Computed values

| Formula | Symmetry | Case | Theory | Calculated band gap [eV] | experiment |
|---|---|---|---|---|---|
| trigonal cadmium zinc telluride CdZnTe2 | P3m1, no. 156 | +1% biaxial strain in the (0001) plane | HSE06@PBE | 1.4 | - |
| monoclinic sodium antimonide NaSb | P21/c, no. 14 | - | PBE | 0.4 | band gap = 0.82 eV |